Simulation summary

1. MgMn8Ta3 (#156): DFT (r2SCAN) net magnetization 0.59 μ_B/atom
2. HfPd9Si2 (#123): PBEsol+DMFT maximum long-time d-shell magnetic moment in the paramagnetic phase 0.017 μB, maximum instantaneous local moment of a d shell 0.703 μB, quasiparticle mass renormalization 1.010
3. BiSeTeTl (#187): BEEF-vdW volume 34.8 Å³/atom
4. BaZrF6 (Fm-3m), -0.75% biaxial strain in the (110) plane: DFT (r2SCAN) median optical excitation energy 12.56 eV, total energy per atom referenced to zero strain 0.809 meV atom⁻¹, average in-plane normal stress (+ tensile, − compressive) -0.502 GPa
5. AlMn3Ta2 (#123), -1.2% (110) biaxial strain: DFT-PBEsol volume 13.3 Å³/atom
6. MgTi2C (R3m): SevenNet-0 (machine-learned potential) volume 15.4 Å³/atom
7. PtS4Sn (#12): SCAN+rVV10 formation energy from the elements -0.57 eV per atom
8. GaHfMnPd (#216): DFT-PBEsol formation energy from the elements -0.37 eV per atom
9. Ag5In2 (#2), same cell size and shape as Ag5Al2: DFT-PBEsol average nearest-neighbor distance ⟨d_NN⟩ 2.762 Å, mean distance between the indium site and the 12 closest atoms 2.849 Å
10. C4GeSnTi4 (#82): MACE-MPA-0 (machine-learned potential) elastic constant C44 11.61 GPa, Poisson's ratio (Hill) 0.450, polycrystalline longitudinal sound velocity 5.138 km s⁻¹, polycrystalline shear wave velocity 1.549 km s⁻¹, Θ_D (elastic) 211.6 K
11. Al2N4ScY (#119): optB86b-vdW (remark: doubtful: it includes the strain energy of another functional's geometry) formation energy from the elements -1.52 eV per atom
12. Br3C6F3 (#15): HSE06+D3(BJ) calculated band gap E_g 4.06 eV